A nearest-neighbor Mg_{In}–Fᵢ pair in bixbyite In₂O₃ [Ia3̄] (charge -1, spin 1/2, on the In site with 6 O at a mean 2.18 Å, about C1 symmetry, nucleus: In with 6 O at 2.13 to 2.26 Å, 2.26 Å from the atom with the most spin) was studied in HSE06 (remark: a lower, rearranged state exists; the isotropic part lacks core polarization), where its ¹¹⁵In isotropic hyperfine constant equals -72.1 MHz and its anisotropic ¹¹⁵In hyperfine interaction constant b (A∥ = a + 2b) equals -2.44 MHz.